{"compound": "germanium(II) oxide", "space_group": "R3m", "method": "DD-r2SCANH with spin-orbit coupling", "excess of the least direct gap over the band gap by DD-r2SCANH [eV]": 0.17}